Simulation summary

| compound | system | functional | remark | aluminum 2p3/2 ionisation energy referred to the adsorbate-free surface's vacuum level after calibration against a single measured line [eV] |
|---|---|---|---|---|
| Al₂O₃(0001) (α phase, clean surface) | surface Al atom (bonded to 3 O, and to P of the adsorbate; 0.3 Å above the adsorbate-free surface's top heavy atom) beside intact adsorbed PH3, at a coverage of 0.73/nm² | HSE06 ΔSCF on r2SCAN+rVV10 geometries | its lab check passed, but had no case like this; its calibration, in a metal, may not carry over | 78.39 |